N on O's site in amorphous InGaZnO4 of low density (4.75 g/cm³), at an O site originally bonded to Ga at 1.86 Å, Ga at 1.89 Å, In at 2.23 Å by r²SCAN (remark: a learned potential made the glass; not checked against measurements, and a related check on crystals missed; a single hole may be bound too weakly; one site in one model; includes a lasting rearrangement of the glass) => donor ionization energy (+/0) 0.65 eV, (+/0) charge transition level above the VBM 0.93 eV
O interstitial in amorphous In-Ga-O (In:Ga = 1:1), at a site where it rests at charge 0 as a peroxide ion, with O bonded to Ga at 1.91 Å, In at 2.34 Å, and O bonded to In at 2.13 Å, In at 2.28 Å by r²SCAN (remark: a learned potential made the glass; not checked against measurements, and a related check on crystals missed; a single hole may be bound too weakly; one site in one model; includes a lasting rearrangement of the glass) => (0/-) charge transition level below the CBM 1.01 eV, (-/2-) charge transition level below the CBM 1.07 eV, acceptor ionization energy (0/-) 0.74 eV, (-/2-) charge transition level above the VBM 0.68 eV
O-site F dopant in amorphous InGaZnO (In/Ga/Zn = 2/2/1), at an O site originally bonded to Ga at 1.83 Å, Ga at 1.87 Å, In at 2.19 Å by r²SCAN (remark: a learned potential made the glass; not checked against measurements; one site in one model; in a larger cell the conduction band may take its electrons) => (+/-) charge transition level below the CBM -0.74 eV
oxygen vacancy in amorphous Ga–Zn–O (Ga:Zn = 1:1), 162-atom sample no. 6 by DD-PBE0 (remark: a learned potential made the glass; not checked against measurements) => E_CBM − ε(+2/0), each charge state in its own ground-state site 0.86 eV